crystal  symmetry  system  method  result
Cs4PbSn3Cl12  Im-3m, #229  119Sn Mössbauer spectrum  r2SCAN+rVV10  isomer shift against CaSnO3 or SnO2 (Sn) 4.21 mm/s; quadrupole splitting (Sn) -0.01 mm/s; field gradient Vzz (Sn) 0.094 ×10²¹ V/m²; field gradient's asymmetry (Sn) 0.00
Sc3SnTe2  C2/m, #12  119Sn Mössbauer spectrum  r2SCAN+rVV10  isomer shift against CaSnO3 or SnO2 (Sn) 1.88 mm/s; quadrupole splitting (Sn) 0.02 mm/s